Computed values

crystal & symmetry & system & method & remark & H–Ti separation averaged over 2 neighbours of the defect's hydrogen atom (70-site supercell, single-k-point sampling) [Å] \\
\hline
tetragonal strontium titanium trioxide & I4/mcm & (V$_{O}$–H$_{i}$) defect complex, charge +1, Cs but nearly C2v symmetry & HSE06 at r2SCAN's lattice & the perfect host has unstable modes in r2SCAN; the H fills the vacancy & 2.063 \\